Calculated properties

According to DFT (r2SCAN), NbVNi₆ [Pmm2, #25] has a resistivity–mean free path product along the worst axis of 20.4 ×10⁻¹⁶ Ω m².
At the DFT (r2SCAN) level, Li₃AuHg₂In₃ [P-62m, #189] shows a resistivity–mean free path product along the worst axis of 14.8 ×10⁻¹⁶ Ω m².
At the DFT (r2SCAN) level, Zr4AuC2P [P-6m2] shows a resistivity–mean free path product along the worst axis of 101 ×10⁻¹⁶ Ω m².
At the r2SCAN+rVV10 level, Hg₃Tl₆SeS₂ [C2/m, #12] shows a resistivity–mean free path product along the worst axis of 53.8 ×10⁻¹⁶ Ω m².
According to DFT (r2SCAN), Sm₂Tl [Pmmn, #59] has a resistivity–mean free path product along the worst axis of 46.8 ×10⁻¹⁶ Ω m² and a transport spin polarisation of 26 %.
At the DFT (r2SCAN) level, YCoC₂ [Cmcm, #63] shows a resistivity–mean free path product along the worst axis of 115 ×10⁻¹⁶ Ω m².
At the DFT (r2SCAN) level, BaPd2Si2 [C2/m] shows a resistivity–mean free path product along the worst axis of 26.2 ×10⁻¹⁶ Ω m².
At the DFT (r2SCAN) level, HfAu₄In [C2/m, #12] shows a resistivity–mean free path product along the worst axis of 44.7 ×10⁻¹⁶ Ω m².
At the DFT (r2SCAN) level, Ta₄CrRu₃ [P4/mmm, #123] shows a resistivity–mean free path product along the worst axis of 19.1 ×10⁻¹⁶ Ω m² and a transport spin polarisation of 5 %.
According to DFT (r2SCAN), Sr₂Pt₄AgAs₃ [P-4m2, #115] has a resistivity–mean free path product along the worst axis of 23.5 ×10⁻¹⁶ Ω m².
At the DFT (r2SCAN) level, Ba₄SrGa₅Sn [P-6m2, #187] shows a resistivity–mean free path product along the worst axis of 58.1 ×10⁻¹⁶ Ω m².
At the DFT (r2SCAN) level, Sr2ZnIn2 [Amm2] shows a resistivity–mean free path product along the worst axis of 24.8 ×10⁻¹⁶ Ω m².